Computed values

crystal	space group	case	method	remark	result
Al2 Lu1	Fd-3m, cubic	Lu_Al–V_Al defect complex	RPBE + transition-state theory with r2SCAN vibrations	the same calculation in r2SCAN missed its lab check on diffusion in compounds	log₁₀ of the defect's own diffusivity (cm²/s, not multiplied by defect concentration) at 300 °C -11.7
Al1 Pd1	P213, cubic	Al_Pd–V_Pd defect complex	PBEsol + transition-state theory with r2SCAN vibrations	the same calculation in r2SCAN missed its lab check on diffusion in compounds	log₁₀ of the defect's own diffusivity (cm²/s, not multiplied by defect concentration) at 300 °C -20.9
Ca1 Si1	Cmcm, orthorhombic	Ca-site vacancy	RPBE + transition-state theory with r2SCAN vibrations	the same calculation in r2SCAN missed its lab check on diffusion in compounds	log10 D_d ∥ c (defect diffusivity in cm²/s, T = 300 °C) -11.7
Si adatom on OsSi(110) (CsCl-type, Os/Si-terminated)	-	ideal bulk-truncated surface	PBEsol + transition-state theory with r2SCAN vibrations	the same calculation in r2SCAN missed its lab check on pure metals' adatoms; this ideal face wouldn't be stable in equilibrium	log10 of the defect diffusion coefficient along [001] in cm²/s at 300 °C -9.1; log10 of the surface mass-transport diffusivity δD (cm³/s) at 100 °C along [001], stoichiometric crystal -23.8; log10 of the surface mass-transport diffusivity δD (cm³/s) at 300 °C along [001], stoichiometric crystal -19.2; log10 of the surface mass-transport diffusivity δD (cm³/s) at 400 °C along [001], stoichiometric crystal -17.9
the Rh vacancy on Al/Rh-terminated CsCl-type RhAl(110)	-	ideal cut	PBEsol + transition-state theory with r2SCAN vibrations	the same calculation in r2SCAN missed its lab check on pure metals' adatoms	log10 of the defect diffusion coefficient in cm²/s at 300 °C perpendicular to [001] -26.0; log10 of the surface mass-transport diffusivity δD (cm³/s) at 100 °C across [001], stoichiometric crystal -61.0; log10 of the surface mass-transport diffusivity δD (cm³/s) at 300 °C across [001], stoichiometric crystal -43.0; log10 of the surface mass-transport diffusivity δD (cm³/s) at 400 °C across [001], stoichiometric crystal -38.0
Al vacancy on Al-terminated Cmmm Al2Ti(001)	-	ideal cut from the bulk, energetically most favorable termination, b longer than a	PBEsol + transition-state theory with r2SCAN vibrations	the same calculation in r2SCAN missed its lab check on pure metals' adatoms; this ideal face wouldn't be stable in equilibrium	log10 of the defect diffusion coefficient in cm²/s at 300 °C perpendicular to [100] -6.9; log10 of the surface mass-transport diffusivity δD (cm³/s) at 100 °C across [100], stoichiometric crystal -26.7; log10 of the surface mass-transport diffusivity δD (cm³/s) at 300 °C across [100], stoichiometric crystal -20.5; log10 of the surface mass-transport diffusivity δD (cm³/s) at 400 °C across [100], stoichiometric crystal -18.8
Sc1 Si1	Cmcm, orthorhombic	Si-site vacancy	RPBE + transition-state theory with r2SCAN vibrations	the same calculation in r2SCAN missed its lab check on diffusion in compounds	log10 D_d ∥ c (defect diffusivity in cm²/s, T = 300 °C) -7.6
Mo vacancy on Mo/Si-terminated A15 Mo3Si(211)	-	bulk-truncated surface, most stable termination	r2SCAN + transition-state theory with r2SCAN vibrations	this method missed its lab check on pure metals' adatoms; a lower path may exist; this ideal face wouldn't be stable in equilibrium	log10 of the defect diffusion coefficient along [01-1] in cm²/s at 300 °C -26.3; log10 of the surface mass-transport diffusivity δD (cm³/s) at 100 °C along [01-1], stoichiometric crystal -55.2; log10 of the surface mass-transport diffusivity δD (cm³/s) at 300 °C along [01-1], stoichiometric crystal -39.1; log10 of the surface mass-transport diffusivity δD (cm³/s) at 400 °C along [01-1], stoichiometric crystal -34.6
Hf1 Si1	Pnma, orthorhombic	Si-site vacancy	PBEsol + transition-state theory with r2SCAN vibrations	the same calculation in r2SCAN missed its lab check on diffusion in compounds	log10 D_d ∥ a (defect diffusivity in cm²/s, T = 300 °C) -31.6
Al vacancy on Al/Y-terminated D019 Al3Y(0001)	-	ideal bulk-truncated surface	PBEsol + transition-state theory with r2SCAN vibrations	the same calculation in r2SCAN missed its lab check on pure metals' adatoms; this ideal face wouldn't be stable in equilibrium	decimal logarithm of the defect diffusivity in cm²/s at 300 °C -9.0; log10 surface mass diffusivity δD [cm³/s], stoichiometric crystal, 100 °C -28.6; log10 surface mass diffusivity δD [cm³/s], stoichiometric crystal, 300 °C -21.8; log10 surface mass diffusivity δD [cm³/s], stoichiometric crystal, 400 °C -20.0
Al3 Hf1	I4/mmm, tetragonal	Hf_Al–V_Al defect complex, D0₂₂ phase	r2SCAN + transition-state theory with r2SCAN vibrations	this method missed its lab check on diffusion in compounds; its lowest form is Hf vacancy plus 2 × Hf on Al's site	log10 D_defect (cm²/s) at 300 °C, in-plane (⊥ c) -17.9
Ru1 Si1	Pm-3m, cubic	Ru-site vacancy	PBEsol + transition-state theory with r2SCAN vibrations	the same calculation in r2SCAN missed its lab check on diffusion in compounds	log₁₀ of the defect's own diffusivity (cm²/s, not multiplied by defect concentration) at 300 °C -33.8